Simulation summary

Crystal	Space group	System	Theory	Remark	Result
zinc orthostannate	#91	-	DD-r2SCANH with spin-orbit coupling	-	DD-r2SCANH minimum direct gap minus fundamental gap 0.00 eV
Ca4 Fe14 O25	#155	(11-23) slab	r2SCAN+U	may be polar	γ_surf 1.30 J m-2
Ag1 In1 Li1 O4 Sc1	#11	(001) slab	r2SCAN	-	ionization potential 3.78 eV
Al1 Fe2 W8	#139	-	r2SCAN	-	average volume per atom 15.1 Å^3/atom
Al3 Ge1 K1	#129	-	r2SCAN+rVV10	-	bulk elastic modulus 37 GPa
La4 Pb6 S22 Sr2 V5	#2	element: S	r2SCAN, with a core hole	-	mean S 2p3/2 core-level binding energy from core-hole calculations 160.64 eV; range of S 2p3/2 core-level binding energies across sites 1.17 eV
Ag1 Au11 Be6 O24	#12	-	r2SCAN+rVV10	-	shear modulus G 54 GPa; Young's modulus 144 GPa
Cd1 Li2 Se4 Si1	#31	-	r2SCAN	-	average volume per atom 24.1 Å^3/atom